Calculated properties

When Cd incorporated on the Ga sublattice (Cd(Ga)) in hexagonal YGaO3 [P6_3cm, #185] (1 in every 6 substituted) is calculated with DFT (LDA), the net spin magnetic moment per cell is 1 μB and the maximum local spin moment is 0.190 μB.
We ran hybrid DFT (HSE06) on Zn7S3Te4 [Imm2] and found that its a is 4.133 Å, its cell parameter along the b axis is 29.14 Å and its unit cell dimension c is 5.777 Å.
We ran hybrid DFT (HSE06) on a neutral In-on-Sc antisite in ScCuIn [P31m] (27-atom cell) and found that its density of states N(E) averaged over approximately EF ± 0.4 eV is 0.327 states/eV per atom.
We ran MEAM (force field) on the (110) B2 PtAl surface [Pm-3m, #221] (4.3 Å thin film) and found that its surface energy per unit area is 1.71 J m-2.
When Ga4Al2P3As3 [P-4m2, #115] is calculated with PET-MAD-S 1.6+D3(BJ) (machine-learned potential), the enthalpy of formation is -0.53 eV/atom.
When the (11-20) RuPt surface [R-3m, #166] (6.8 Å thin film) is calculated with DFT (r2SCAN), the WF is 4.91 eV.
We ran MS-B86bl on Zn incorporated on the Cu sublattice (Zn(Cu)) in CuAu-ordered CuAlSe2 (1 in every 8 substituted) (remark: doubtful) and found that its net spin magnetic moment per cell is 0.920 μB.
When a neutral In vacancy (V(In)) in Cu2InAlO4 [C2/m, #12] (32-atom host supercell, chemical potentials taken from the elemental phases) is calculated with DFT (PBEsol), the formation energy E_f is 4.80 eV.
We ran AM05 on Ga3FeN4 [P-43m, #215] (remark: not the ground state; doubtful: it includes the strain energy of another functional's geometry) and found that its enthalpy of formation is -0.23 eV/atom.
We ran hybrid DFT (HSE06) on a two-dimensional structure of TaGaOCl4 [C2, #5] (number of layers: 3) and found that its calculated Eg is 2.64 eV.
We ran DFT (r2SCAN) on the (110) TiNb2As surface [I-4, #82] (14.4 Å thin film) and found that its average nearest-neighbor distance ⟨dNN⟩ is 2.610 Å, its height difference between the highest and lowest nuclei in the film is 12.57 Å and its shortest nearest-neighbor distance is 2.552 Å.
We ran HISS+SOC on Sc2Nb2Fe2Si3Ge [Cm, #8] and found that its calculated Eg is 0.00 eV.
When the (010) Hf4RhPd surface [Cmmm, #65] (10.5 Å thin film) is calculated with DFT (LDA), the density of states N(E) averaged over approximately EF ± 0.2 eV is 1.462 states/eV per atom.
When As incorporated on the Si sublattice (As(Si)) in Heusler MnCo2Si [Fm-3m, #225] (1 in every 8 substituted) is calculated with MVS, the density of states N(E) averaged over approximately EF ± 0.4 eV is 0.429 states/eV per atom, the spin polarization near EF is 19.13 %, the net spin magnetic moment per cell is 41.31 μB and the maximum local spin moment is 3.307 μB.
When Sn incorporated on the Al sublattice (Sn(Al)) (6-fold site) in a sheet of Al2S3 (1 in every 8 substituted) is calculated with DFT (r2SCAN) (remark: doubtful), the WF is 5.01 eV.
When Sn2SiSe4 [Cm, #8] is calculated with hybrid DFT (HSE06), the harmonic average of the effective mass of holes over crystal directions is 0.239 m0.